Simulation summary

Q: What does r2SCAN+rVV10 give for Ca₃CdS₄ (Pm3̄m)?
A: The ρ is 3.38 g/cm3, the E_hull (compound itself excluded from the hull) is 29 meV per atom and the E_coh per atom is 4.57 eV atom⁻¹.

Task: estimate the r2SCAN+rVV10 result for Cs₂CuSbSe₄ (Fddd).
Answer: ρ 4.79 g/cm3, E_hull (compound itself excluded from the hull) 56 meV per atom and E_coh per atom 3.17 eV atom⁻¹

Q: What does DFT (r2SCAN) give for Ti₁₁SnO₂₄ (P3̄1m)?
A: The ρ is 4.55 g/cm3, the E_hull (compound itself excluded from the hull) is 48 meV per atom and the E_coh per atom is 6.57 eV atom⁻¹.

Task: estimate the r2SCAN+U result for AlWO₄ (P2₁/c).
Answer: ρ 7.68 g/cm3 and E_hull (compound itself excluded from the hull) 15 meV per atom
When AlWO4 (C2/m) is measured, the density is 7.69 g/cm³ (single crystal).

Q: What does r2SCAN+D4 give for TaMoTe₄ (Pmma)?
A: The ρ is 8.21 g/cm3, the E_hull (compound itself excluded from the hull) is 22 meV per atom and the total density of states (TDOS) at EF is 0.51 per eV per atom.

Task: estimate the DFT (r2SCAN) result for CaZrN2 (R-3m).
Answer: ρ 4.98 g/cm3, E_hull (compound itself excluded from the hull) -158 meV per atom and E_coh per atom 6.10 eV atom⁻¹

Task: estimate the DFT (r2SCAN) result for Fe2NiPt (I4/mmm).
Answer: ρ 12.07 g/cm3, E_coh per atom 5.16 eV atom⁻¹ and total density of states (TDOS) at EF 0.607 per eV per atom

Task: estimate the r2SCAN+U result for pyrochlore Y₂Mn₂O₇.
Answer: ρ 5.45 g/cm3 and E_hull (compound itself excluded from the hull) -54 meV per atom

Q: What does r2SCAN+rVV10 give for Y₂Zr₄C₅F₂ (R3̄m)?
A: The ρ is 6.02 g/cm3, the E_hull (compound itself excluded from the hull) is 56 meV per atom, the E_coh per atom is 7.25 eV atom⁻¹ and the total density of states (TDOS) at EF is 0.11 per eV per atom.

Q: What does r2SCAN+rVV10 give for CdIn₃₁P₃₁Te (R3m)?
A: The ρ is 4.80 g/cm3, the E_hull (compound itself excluded from the hull) is 13 meV per atom and the E_coh per atom is 3.40 eV atom⁻¹.

Q: What does DFT (r2SCAN) give for Sc6Rh8Pb3 (P-3m1)?
A: The ρ is 9.38 g/cm3, the E_hull (compound itself excluded from the hull) is 22 meV per atom, the E_coh per atom is 5.28 eV atom⁻¹ and the total density of states (TDOS) at EF is 0.26 per eV per atom.

Q: What does DFT (r2SCAN) give for Mg12Pt11Zn4 (R-3m) (no spin)?
A: The ρ is 10.17 g/cm3, the E_coh per atom is 3.96 eV atom⁻¹ and the total density of states (TDOS) at EF is 0.289 per eV per atom.

Task: estimate the DFT (r2SCAN) result for Ru₃Pt (R3̄m).
Answer: ρ 14.82 g/cm3, E_hull (compound itself excluded from the hull) 28 meV per atom, E_coh per atom 6.13 eV atom⁻¹ and total density of states (TDOS) at EF 1.02 per eV per atom

Task: estimate the r2SCAN+rVV10 result for La₄Bi₃Te (Cmmm).
Answer: ρ 7.62 g/cm3, E_hull (compound itself excluded from the hull) 0 meV per atom, E_coh per atom 4.85 eV atom⁻¹ and total density of states (TDOS) at EF 0.30 per eV per atom

Q: What does DFT (r2SCAN) give for CoSb2 (P21212)?
A: The ρ is 8.33 g/cm3, the E_hull (compound itself excluded from the hull) is 43 meV per atom, the E_coh per atom is 3.36 eV atom⁻¹ and the total density of states (TDOS) at EF is 0.18 per eV per atom.
Measurements on CoSb2 (P21/c) find a density of 8.34 g/cm³ (300 K).

Q: What does r2SCAN+rVV10 give for Li₂CaO₂ (P6₃/mmc)?
A: The ρ is 2.40 g/cm3 and the E_coh per atom is 4.56 eV atom⁻¹.

Task: estimate the DFT (PBEsol) result for BaCoGa₆ (P4/mmm).
Answer: ρ 6.85 g/cm3 and total density of states (TDOS) at EF 0.46 per eV per atom

Q: What does DFT (r2SCAN) give for ScZr₃C₃Br₂ (P2/m)?
A: The ρ is 5.56 g/cm3, the E_hull (compound itself excluded from the hull) is 2 meV per atom, the E_coh per atom is 6.46 eV atom⁻¹ and the total density of states (TDOS) at EF is 0.11 per eV per atom.

Q: What does DFT (r2SCAN) give for Fe₂B₃ (P6₃/mmc)?
A: The ρ is 6.18 g/cm3, the E_hull (compound itself excluded from the hull) is 170 meV per atom and the total density of states (TDOS) at EF is 0.26 per eV per atom.

Q: What does DFT (PBEsol) give for jervisite (NaScSi₂O₆)?
A: The ρ is 3.20 g/cm3 and the E_hull (compound itself excluded from the hull) is -29 meV per atom.

Q: What does r2SCAN+rVV10 give for Cs₅Cd₄As₂Te₂I₃ (Pmmm)?
A: The ρ is 5.22 g/cm3, the E_hull (compound itself excluded from the hull) is 13 meV per atom and the E_coh per atom is 2.61 eV atom⁻¹.

Task: estimate the DFT (r2SCAN) result for V₄CrRu₆Te (I4/mmm).
Answer: ρ 8.75 g/cm3, E_hull (compound itself excluded from the hull) 100 meV per atom, E_coh per atom 5.40 eV atom⁻¹ and total density of states (TDOS) at EF 0.73 per eV per atom

Task: estimate the DFT (r2SCAN) result for BaTi₄O₃N₃ (I4/mmm).
Answer: ρ 5.42 g/cm3, E_hull (compound itself excluded from the hull) 65 meV per atom, E_coh per atom 6.50 eV atom⁻¹ and total density of states (TDOS) at EF 0.38 per eV per atom

Q: What does DFT (r2SCAN) give for K₃Y₃AgMg₄GaSe₃S₉ (P1)?
A: The ρ is 3.27 g/cm3, the E_hull (compound itself excluded from the hull) is 26 meV per atom and the E_coh per atom is 4.28 eV atom⁻¹.

Task: estimate the DFT (r2SCAN) result for Ba2CaH6 (Fm-3m).
Answer: ρ 3.47 g/cm3, E_hull (compound itself excluded from the hull) 192 meV per atom and E_coh per atom 2.70 eV atom⁻¹

Task: estimate the r2SCAN+rVV10 result for MgCd3Sb8Si2Br16 (P-3m1).
Answer: ρ 4.51 g/cm3, E_hull (compound itself excluded from the hull) 36 meV per atom and E_coh per atom 2.80 eV atom⁻¹

Task: estimate the DFT (r2SCAN) result for Bi₂Sn₂S₅ (Pnma).
Answer: ρ 5.78 g/cm3, E_hull (compound itself excluded from the hull) 31 meV per atom and E_coh per atom 3.30 eV atom⁻¹

Q: What does r2SCAN+rVV10 give for KSrCaYTe₄ (P2/m)?
A: The ρ is 4.58 g/cm3, the E_hull (compound itself excluded from the hull) is 11 meV per atom and the E_coh per atom is 4.23 eV atom⁻¹.

Q: What does r2SCAN+rVV10 give for CoTa₂F₁₂·2H₂O (P1̄)?
A: The ρ is 4.54 g/cm3, the E_hull (compound itself excluded from the hull) is 3 meV per atom and the E_coh per atom is 4.91 eV atom⁻¹.

Q: What does DFT (r2SCAN) give for Ge₃SbTe₂ (P3m1)?
A: The ρ is 5.99 g/cm3, the E_hull (compound itself excluded from the hull) is 129 meV per atom, the E_coh per atom is 3.06 eV atom⁻¹ and the total density of states (TDOS) at EF is 0.31 per eV per atom.

Q: What does DFT (r2SCAN) give for Ta3Co2Sb2 (I4/mmm)?
A: The ρ is 11.20 g/cm3, the E_hull (compound itself excluded from the hull) is 228 meV per atom, the E_coh per atom is 5.52 eV atom⁻¹ and the total density of states (TDOS) at EF is 0.51 per eV per atom.

Q: What does DFT (r2SCAN) give for Na₂GeO₃ (Cmc2₁)?
A: The ρ is 3.37 g/cm3, the E_hull (compound itself excluded from the hull) is -57 meV per atom and the E_coh per atom is 4.36 eV atom⁻¹.
Measurements on it find a density of 3.31 g/cm³ (295 K).